DFT (LDA) gives a Bi substitutional on Te (Bi_Te) in ZrTe₂ (#164) (doped at 1 in 18, biaxially strained by -0.75% in the (0001) plane) (remark: doubtful: it includes the strain energy of another functional's geometry) a substitution energy of 1.4 eV.
revPBE predicts that a Bi substitutional on Ti (Bi_Ti) in SrTiO₃ (#160) (substitution level 1/7) (remark: doubtful: it includes the strain energy of another functional's geometry) has a substitution energy of 8.9 eV.
DFT (LDA) predicts that an As substitutional on Se (As_Se) (site 2 of 3) in ordered WS₀.₅Se₁.₅ (#156) (substitution level 1/12) has a substitution energy of 1.4 eV.
DFT (LDA) gives an Y substitutional on Sc (Y_Sc) in NiAs-type ScTe (#194) (doped at 1 in 18, biaxially strained by +1% in the (0001) plane) (remark: doubtful: it includes the strain energy of another functional's geometry) a substitution energy of -0.2 eV.
DFT-PBE predicts that Sb substituting for P in MoP (P-6m2) (under +2% of biaxial strain in the (0001) plane, 1 in 18) has a substitution energy of 2.6 eV.
DFT-r2SCAN predicts that a Cl substitutional on C (Cl_C) (site 2 of 3) in ordered Ta₀.₈Nb₀.₂C (#166) (substitution level 1/20) (remark: doubtful: it includes the strain energy of another functional's geometry) has a substitution energy of 3.2 eV.
PET-OMAD-S (machine-learned potential) gives N substituting for C (site 4 of 4) in GeSi3C4 (P3m1) (1 in 16) a substitution energy of -1.2 eV.
DFT-PBE gives a C substitutional on P (C_P) (next to 3 Ga and 1 In) in CuPt-ordered In₀.₅Ga₀.₅P (+1.5% biaxial strain in the (0001) plane (cubic {111}), 1 in 14 substituted) a substitution energy of 3.5 eV.